Calculated properties

Q: What does r²SCAN+D4 give for an atomically thin sheet of Ag₂BrCl₃ in Pm, No. 6 (3-layer slab) (remark: doubtful)?
A: The work function is 7.02 eV.

Q: What does r²SCAN+D3(BJ) give for I substituting for Se (site 2 of 2) in ZrSe2 in P63/mmc (1 in 24)?
A: The substitution energy is -0.04 eV.

Q: What does r²SCAN give for the (001) surface of K2TlCl3 in Immm (6.7 Å film)?
A: The surface energy is 0.31 J/m².

Task: estimate the vdW-DF3-opt2 result for HfZr₃Ir₄Sb₄ in P-42m, No. 111.
Answer: density of states within about 0.4 eV of the Fermi level 0.354 states/eV per atom and energy of mixing from HfIrSb and ZrIrSb in the P-42m structure -14.04 meV/atom

Q: What does HSE give for a neutral missing O atom (next to 1 In and 3 Rh) in LiInRh₄O₈ in F-43m, No. 216 (28-site supercell, all Δμ = 0 relative to the elemental phases) (remark: doubtful: it includes the strain energy of another functional's geometry)?
A: The formation energy is 3.09 eV.

Task: estimate the PET-OMat-S (machine-learned potential) result for the (001) surface of Rb2MnCu2Te4 in C2/m (9.6 Å film).
Answer: surface energy 0.13 J/m²

Task: estimate the HSE03 result for Rh₄P₄Se₃S in R3, No. 146 (remark: doubtful: it includes the strain energy of another functional's geometry).
Answer: energy of mixing from RhPSe and RhPS in the P213 structure 10.68 meV/atom

Task: estimate the EAM (force field) result for the (100) surface plane of W₆Mo in I4/mmm, No. 139 (7.9 Å slab).
Answer: surface energy 2.92 J/m²

Task: estimate the r²SCAN+D3(BJ) result for an atomically thin sheet of CdBr₂ in R-3m, No. 166 (2-layer slab).
Answer: cleavage energy 0.21 J/m²

Q: What does HSE give for a neutral missing Ga atom (site 5 of 5) in Y₂PdGa₇ in P-4m2, No. 115 (30-atom supercell)?
A: The density of states within about 0.4 eV of the Fermi level is 0.271 states/eV per atom.

Q: What does DFT-LDA give for the (100) surface plane of HfCrN in P4/nmm, No. 129 (9.3 Å slab) (remark: doubtful: it includes the strain energy of another functional's geometry)?
A: The surface energy is 3.58 J/m².

Q: What does r²SCAN+SOC give for Hf replacing Nb in A15 Nb₃Pt in Pm-3n, No. 223 (1/24 substitution)?
A: The density of states within about 0.4 eV of the Fermi level is 0.995 states/eV per atom.

Q: What does r²SCAN give for Ga substituting for Zn (site 1 of 2) in La5Zn3 in P4/mmm (1 in 12) (remark: doubtful)?
A: The substitution energy is -0.56 eV.

Q: What does GGA-PBEsol give for Pd substituting for Ni (site 1 of 4) in IrPt4Ni7 in P-3m1 (14.3% Pd)?
A: The density of states within about 0.4 eV of the Fermi level is 1.486 states/eV per atom, the spin polarisation near the Fermi level is -35.19 %, the net spin moment of the cell is 4.625 μB and the largest spin moment on one atom is 0.802 μB.

Task: estimate the HSE result for Pd₄Au in Immm, No. 71.
Answer: calculated band gap 0.00 eV

Q: What does r²SCAN give for double perovskite Ca₂FeOsO₆ in P2₁/c, No. 14 (remark: doubtful: the run may have ended in a false, metastable or unconverged electronic or spin state)?
A: The magnetic moment is 0.79 μB per atom.

Task: estimate the SevenNet-0 (machine-learned potential) result for an atomically thin sheet of TiSn₃S₇Se in Pm, No. 6 (1-layer slab) (remark: doubtful: it includes the strain energy of another functional's geometry).
Answer: formation energy -0.60 eV per atom

Task: estimate the HSE result for CuGa4AlTe8 in P-42m.
Answer: calculated widest gap near the Fermi level 1.013 eV and calculated gap between filled and empty levels 1.013 eV

Q: What does HSE give for a neutral missing Co atom (14-fold site) in MnCo₃Ga₂ in Cmmm, No. 65 (24-atom supercell) (remark: doubtful: the cells may be in different spin or electronic states, so their differences needn't come from the stated change)?
A: The density of states within about 0.4 eV of the Fermi level is 0.248 states/eV per atom, the spin polarisation near the Fermi level is 5.53 % and the net spin moment of the cell is 29.71 μB.

Task: estimate the HSE result for the (001) surface plane of MoSn₂O₆ in P4₂/mnm, No. 136 (9.7 Å slab).
Answer: calculated smallest direct gap 2.581 eV and largest spin moment on one atom 0.000 μB

Task: estimate the r²SCAN result for the (100) surface plane of ZrBi in P4/nmm, No. 129 (11.9 Å slab).
Answer: surface energy 1.23 J/m²

Task: estimate the r²SCAN result for Mg replacing Nb in Ba₃SrNb₂O₉ in P-3m1, No. 164 (1/4 substitution) (remark: doubtful: two programs disagree under PBEsol).
Answer: substitution energy 8.23 eV

Task: estimate the GGA-PBEsol result for In substituting for Si in LaCu2GeSi in I4mm (1 in 5).
Answer: density of states within about 0.4 eV of the Fermi level 0.318 states/eV per atom

Task: estimate the GGA-PBEsol result for Nb₄AgSnC₂ in P-6m2, No. 187.
Answer: volume 15.2 Å³ per atom

Task: estimate the DFT-LDA result for 1T-PdSe2 in P-3m1.
Answer: density of states within about 0.4 eV of the Fermi level 0.405 states/eV per atom

Task: estimate the MS-PBEl result for the (010) surface plane of Ba₄Ag₂N in P2₁/m, No. 11 (11.5 Å slab) (remark: doubtful: the cells may differ in a second way, such as a distortion that only some of them made, so their differences needn't come from the stated change).
Answer: work function 2.00 eV

Task: estimate the GGA-PBEsol result for alpha-Nb₂C in Pnma, No. 62.
Answer: density of states within about 0.4 eV of the Fermi level 0.477 states/eV per atom, shear modulus (Hill average) 123.0 GPa, Young's modulus (Hill average) 315.2 GPa, Poisson's ratio (Hill average) 0.281, longitudinal speed of sound in a polycrystal 7.130 km/s and transverse speed of sound in a polycrystal 3.934 km/s

Q: What does r²SCAN give for PtCuBi₂ in P-3m1, No. 164?
A: The density of states within about 0.4 eV of the Fermi level is 0.394 states/eV per atom.

Task: estimate the HSE result for a neutral missing P atom (site 2 of 5) in In₃Al₃P₅As in P1, No. 1 (24-site supercell, all Δμ = 0 relative to the elemental phases) (remark: doubtful: it includes the strain energy of another functional's geometry).
Answer: formation energy 3.33 eV

Task: estimate the r²SCAN+rVV10 result for a sheet of CoSbS3 in C2/m (2 layers).
Answer: electron affinity 5.18 eV

Task: estimate the HSE result for a neutral missing Zr atom in Zr₂N in P-3m1, No. 164 (27-atom supercell).
Answer: density of states within about 0.4 eV of the Fermi level 0.530 states/eV per atom

Task: estimate the PET-OMat-S (machine-learned potential) result for Zn replacing Mg in MgLaSn₂ in I-42m, No. 121 (1/8 substitution).
Answer: substitution energy 0.43 eV